MEAM (force field) run on MnCo2 in P-3m1, at 2.5 GPa (remark: without LO-TO splitting) finished: top zone-centre optical mode = 245 cm^-1